## β-trisilicon tetranitride, complex formed by interstitial oxygen and interstitial hydrogen, C1-symmetric defect with net charge +1
HSE06 at r2SCAN's lattice results
H···N distance from the defect H atom to the nearest acceptor it points toward: 2.023 angstrom
d(O–H) at the defect: 0.976 angstrom